Computed values

InAlPSb [P3m1], +2% biaxial strain in the (10-10) plane, other dimensions held; PET-OMat-S (machine-learned potential); total energy per atom referenced to zero strain 7.975 meV/atom; mean in-plane stress σ∥ (positive = tensile) 2.201 GPa